Computed values

Crystal, Case, Functional, Remark, Result
AlN, "(V_N + Li_Al) complex, charge +2, spin 1/2, about Cs symmetry, nucleus: N with 4 Al at 1.87 to 1.90 Å, 2.91 Å from the atom with the most spin", PBEsol on HSE06 geometries, -, isotropic ¹⁴N hyperfine coupling a 1.44 MHz; axial ¹⁴N hyperfine coupling b (A∥ = a + 2b) 2.41 MHz; quadrupole coupling eQVzz/h of ¹⁴N 0.21 MHz; net spin on the atom (in its Voronoi cell) 0.045 electrons
cubic BN, "Ni_B defect, charge +1, spin 1, about Cs symmetry, nucleus: N with 4 B at 1.55 to 1.57 Å, 3.97 Å from the atom with the most spin, mean of 2 alike", DD-PBE0 on HSE06 geometries, -, isotropic ¹⁴N hyperfine coupling a 2.22 MHz; axial ¹⁴N hyperfine coupling b (A∥ = a + 2b) 0.71 MHz; quadrupole coupling eQVzz/h of ¹⁴N -0.20 MHz; net spin on the atom (in its Voronoi cell) 0.020 electrons
GaN, "(H_i + Sn_Ga) complex, charge +1, spin 1/2, about Cs symmetry, nucleus: N with 3 Ga at 1.95 to 1.97 Å and 1 Sn at 2.08 Å, 2.08 Å from the atom with the most spin", DFT-HSE06, this charge is never the stable one, isotropic ¹⁴N hyperfine coupling a 35.8 MHz; axial ¹⁴N hyperfine coupling b (A∥ = a + 2b) 6.42 MHz; quadrupole coupling eQVzz/h of ¹⁴N 0.55 MHz; field-gradient asymmetry η 0.34; net spin on the atom (in its Voronoi cell) 0.126 electrons; net s spin on the atom (in its PAW sphere) 0.013 electrons